DFT (r2SCAN) run on CrP (space group P63/mmc) finished: mean Bader basin volume (Cr) = 9.9 Å³, mean Bader basin volume (P) = 19.1 Å³
r2SCAN+rVV10 run on YTe2 (space group P4/nmm, no. 129) finished: interband ε2 (0.5 eV) = 4.3, interband ε2 (0.75 eV) = 1.4, interband ε2 (1 eV) = 1.1, interband ε2 (1.25 eV) = 1.9, interband ε2 (1.5 eV) = 3.0, interband ε2 (2 eV) = 3.8
DFT (r2SCAN) run on ZrIrGa (space group Pnma, no. 62) finished: volume = 17 Å³ per atom
r2SCAN+rVV10 run on K3Ca2UTe6 (space group C2/m, no. 12) finished: mean Bader basin volume (K) = 22.5 Å³, mean Bader basin volume (Ca) = 14.9 Å³, mean Bader basin volume (U) = 22.0 Å³, mean Bader basin volume (Te) = 51.6 Å³
DFT (r2SCAN) run on Nb3CrMn8 (space group Cm, no. 8) finished: net moment = 0.7 μB per atom
r2SCAN shifted to the HSE06 gap run on Fr3RbTe2O8 (space group P-3m1, no. 164) finished: onset of direct absorption at 1 per μm = 5.13 eV, theoretical onset above band gap = 0.42 eV, onset of direct absorption at 10 per μm = 5.50 eV, direct absorption at 589 nm = 0.00 per μm, efficiency of an ideal solar cell 0.5 μm thick by direct absorption = 0.0 %
DFT (r2SCAN) run on Zr2MnCoIr2Al2 (space group P-4m2) finished: net moment = 0.3 μB per atom
r2SCAN shifted to the HSE06 gap run on Na3Li2ReO6 (space group C2/m, no. 12) finished: onset of direct absorption at 1 per μm = 3.92 eV, theoretical onset above band gap = 0.23 eV, onset of direct absorption at 10 per μm = 4.01 eV, direct absorption at 589 nm = 0.00 per μm, efficiency of an ideal solar cell 0.5 μm thick by direct absorption = 0.1 %